First-principles data

At the GGA-PBEsol level, La2PSe (P4/mmm) shows a computed band gap of 0.0 eV.
According to HSE06, MgZn3S2Se2 (Amm2, orthorhombic) has a computed smallest direct gap of 2.882 eV.